EAM (force field) predicts that Ti₃Au (space group Pm3̄m) (in the unit cell of Ti₃Cu) (remark: without LO-TO splitting) has a top zone-centre optical mode of 309 cm⁻¹.

MACE-MPA-0 (machine-learned potential) gives GeZr₃O₈ (space group P4̄m2) (remark: without LO-TO splitting) a top zone-centre optical mode of 647 cm⁻¹.

MACE-MPA-0 (machine-learned potential) gives SrTaNiAs₂ (space group I4̄m2) (remark: without LO-TO splitting) a top zone-centre optical mode of 203 cm⁻¹.

SevenNet-l3i5 (machine-learned potential) gives PdNi₆In₃Sn₂ (space group P3̄m1) (remark: without LO-TO splitting) a top zone-centre optical mode of 206 cm⁻¹.